Simulation summary

Ba2TiRuO6 [P4/mmm], P_O center (next to 2 Ru), substituted fraction x = 1/18 | HSE06 | density of states N(E) averaged over approximately EF ± 0.4 eV: 0.141 states/eV per atom